{"compound": "monoclinic AlGaO3", "space_group": "C2/m", "method": "LDA", "hole mass (harmonic mean over directions) [m_e]": 4.029}